Q: What does DFT-HSE06 give for interstitial hydrogen near the interface between amorphous Al2O3 and the underlying amorphous InGaZn4O7 (on the a-Al2O3 side, 1.5 Å from interface 2, bonds: 1 O at charge +1, 2 In at charge -1, Fermi level at the valence band maximum of a-InGaZn4O7, chemical potential from H2 molecules) (remark: one site in one model; its depth differs with its charge; not checked against measurements)?
A: The defect formation energy in charge state -1 is 3.95 eV.

Q: What does optB88-vdW//r2SCAN+rVV10 give for the reaction Hf(NMe2)4 → Hf(NMe2)3* + NMe2* (Hf(NMe2)4 = tetrakis(dimethylamido)hafnium) at a full inhibitor layer of chlorotrimethylsilane (bound by SiMe3Cl → SiC3H8Cl* + ½ H2; 1.9 per nm²) on bare Ru(0001) surface (simulation cell cross-section 1.57 nm²) (remark: not checked against measurements; other bonds change too; the inhibitors move aside, over an unknown barrier)?
A: The final-state energy with products adsorbed, relative to reactants at infinite separation is -1.69 eV.

Task: estimate the HISS result for substitutional yttrium on the silicon site (Y_Si) in beta-Si3N4 (total magnetic moment 2 μB for q = +1 and 1 μB for q = 0) (remark: it has rearranged away from the named sites).
Answer: generalized coordinate change ΔQ, charge states +1/0 1.46 amu^½ Å and maximum displacement of any atom between the q = +1 and q = 0 geometries 0.15 Å

Task: estimate the HSE06 on r2SCAN geometries result for an O atom (bonded to 3 In; 2.27 Å from the defect) at an O vacancy (charge +2; the missing O was bonded to 2 In, 1 Ga and 1 Zn; nearest metals Zn at 2.1 Å, In at 2.4 Å, Ga at 2.5 Å, In at 2.7 Å and Zn at 3.3 Å) in amorphous In-Ga-Zn-O (In:Ga:Zn = 3:1:1) (remark: such values missed their lab check; a learned potential made the glass; includes a lasting rearrangement of the glass).
Answer: ¹⁷O quadrupole coupling constant (C_Q) -4.81 MHz

Q: What does r2SCAN-D4//ωB97X-D3(BJ) give for gaseous SnF3I (name: trifluoroiodotin) (remark: not checked against measurements)?
A: The vertical ionisation energy (VIE) is 11.05 eV, the adiabatic ionization energy is 10.58 eV and the adiabatic electron affinity Eea is 2.76 eV.

Task: estimate the r2SCAN-D4//ωB97X-D3(BJ) result for the gas-phase ion-pair dissociation e⁻ + SiHBr → SiH⁺ + Br⁻ + e⁻ (remark: not checked against measurements).
Answer: minimum energy thermochemically required for the reaction at 0 K 8.65 eV

Task: estimate the PBEsol ΔSCF on r2SCAN+rVV10 geometries result for a Cl atom (bonded to Zr, and to Ga of the surface) of intact adsorbed ZrCl4 on bare amorphous InGaZnO4 (coverage 0.86 per nm²) (remark: its lab check passed, but had no case like this; one small patch, and a learned potential made the glass).
Answer: Cl 2p3/2 core ionization energy (relative to the vacuum level of the surface with no adsorbate, calibrated using one experimental peak) 204.60 eV

Task: estimate the r2SCAN+rVV10 result for monoclinic ZrO2, space group P21/c, doped with gadolinium (6.25% of cation sites) and containing 1.56% compensating oxygen vacancies (in-plane lattice fixed to the polar phase's (111) plane at +1% biaxial strain, most stable orientation of this phase, one Zr30Gd2O63 special quasirandom structure).
Answer: effective coordination number of gadolinium 6.8, average bond length of Gd 2.292 Å, effective coordination number of zirconium 6.5, average bond length of Zr 2.132 Å, effective coordination number of oxygen 3.3 and average bond length of O 2.135 Å

Q: What does RPBE//rev-vdW-DF2 give for SiBrCH3 adsorbed on Si-terminated t-MoSi2(112) (remark: the same calculation in rev-vdW-DF2 missed its lab check)?
A: The formation energy relative to CH4(g), SiH4(g), HBr(g) and H2(g) is -0.55 eV.

Task: estimate the RPBE//rev-vdW-DF2 result for the reaction Cu(hfac)* → Cu* + hfac* on Cu(111) (hfac: hexafluoroacetylacetonate) (remark: this method puts whole depositions too far uphill).
Answer: surface reaction energy ΔE, each adsorbate in its own cell 1.07 eV

Task: estimate the r2SCAN with HSE06 band edges result for an interstitial boron atom (B_i) in ZnSe (remark: a lower state may be missing; the host's gap may be too narrow).
Answer: ε(+/0) − Ev 1.68 eV, Ec − ε(+/0) 0.74 eV, ε(0/-) − Ev 2.20 eV and Ec − ε(0/-) 0.22 eV

Task: estimate the RPBE at r2SCAN's lattice result for the carbon–aluminum complex (C_Si–Al_Si) in Si (charge -1, C3v symmetry, local vibrational mode: the highest of 2, 2-fold degenerate).
Answer: harmonic frequency calculated in the 64-atom host supercell with one k-point 625 cm⁻¹

Q: What does harmonic transition-state theory on RPBE//rev-vdW-DF2 give for the reaction SiCl* + H* → HCl* + Si* on Si-terminated C49-TiSi2(021) (axes a < c < b)?
A: The log10 of the forward reaction rate per site in s⁻¹ at unit coverages and 200 °C is -4.2, the log10 of the forward reaction rate per site in s⁻¹ at unit coverages and 300 °C is -1.1, the log10 of the forward reaction rate per site in s⁻¹ at unit coverages and 400 °C is 1.0 and the log₁₀(k_−1/s⁻¹), reverse step, per site with θ = 1 for each reacting adsorbate, T = 300 °C is 9.4.

Task: estimate the PBE0-D3(BJ) result for the gas-phase reaction InCl2(NSi2H6) → InCl2 + NSi2H6 (NSi2H6: disilylamido).
Answer: R(In-N_LG) in the reactant, LG = leaving group 2.016 Å, overall Wiberg-Mayer bond order between the leaving ligand and the rest of the complex 0.84, relaxed force constant (1/compliance constant) of the scissile bond 284 N/m, Q_Bader(L), L = leaving ligand, reactant geometry -0.50 e and unrelaxed electronic dissociation energy 317 kJ mol⁻¹

Task: estimate the RPBE-D3//r2SCAN+rVV10 result for SiMe3(NMe2) adsorbed on a free sheet of graphene (coverage 0.77 × 10¹⁴ cm⁻², molecular state) (remark: not checked against measurements).
Answer: ΔE_ads (negative means binding) -0.53 eV

Q: What does CCSD(T)//ωB97X-D3(BJ) give for the reaction CuFCl(g) + e⁻ → CuCl⁺(g) + F(g) + 2e⁻ (remark: not checked against measurements)?
A: The minimum energy thermochemically required for the reaction at 0 K is 13.48 eV.